[r²SCAN] cubic AlLiGe7 (P-43m, No. 215): average volume per atom = 21.5 Å³/atom
[r²SCAN] monoclinic Nb2Bi3LaPbO11Te (P21/m, No. 11): average volume per atom = 15.9 Å³/atom